DFT results

Crystal, Symmetry, System, Theory, Elastic Debye temperature [K]
trigonal Ge3SeTe2, No. 156, -, DFT-r2SCAN, 222.4
tetragonal ordered Ba0.8Ca0.2O, No. 87, -, DFT-r2SCAN, 326.3
orthorhombic Al4GaCe2Si, No. 38, -, DFT-PBEsol, 386.7
KIrSe2, P-3m1, -, DFT-r2SCAN, 266.1
orthorhombic InCuSbS4, No. 74, -, DFT-r2SCAN, 303.2
tetragonal Al3CuP2S2, No. 115, -, DFT-PBEsol, 454.6
monoclinic SnGaMg5Ca, No. 15, -, DFT-r2SCAN, 337.7
rhombohedral ScKTe2, No. 166, -, DFT (LDA), 234.5
Ni4Au3In3, P2/m, -, DFT-PBEsol, 237.7
orthorhombic PdIrSr, No. 74, on the lattice of SrIrNi, DFT-PBEsol, 316.4
monoclinic ordered Zr0.5Ti0.5Ag4, No. 12, -, DFT-PBEsol, 260.8
monoclinic Eu2CN2Cl2, No. 12, -, DFT-PBEsol, 240.5
trigonal SnGaO3, No. 162, -, DFT-PBEsol, 360.7
monoclinic Co2SnSeS2, No. 12, -, DFT-PBEsol, 342.0
GeSi7C2, Cm, -, PET-OMat-S (machine-learned potential), 650.0
CsMg4SbAs2, P4/mmm, -, DFT-r2SCAN, 233.7
Sc4Sb3Se, Cmmm, -, DFT-PBEsol, 321.1
Ga5Al3Sb8, Amm2, -, PET-OMAD-S (machine-learned potential), 250.8
Ru6Zn5P, Immm, -, DFT-PBEsol, 377.3
rhombohedral BiCsS2, No. 160, -, DFT-PBEsol, 204.8
orthorhombic Ta5Hf3N8, No. 38, -, DFT-r2SCAN, 542.6
Bi2S3, P21/m, -, DFT-PBEsol, 151.3
monoclinic ordered HgTl2Se0.5Te0.5, No. 10, -, DFT-r2SCAN, 95.42
orthorhombic ordered Cd0.5Mg0.5O, No. 36, -, DFT-PBEsol, 366.5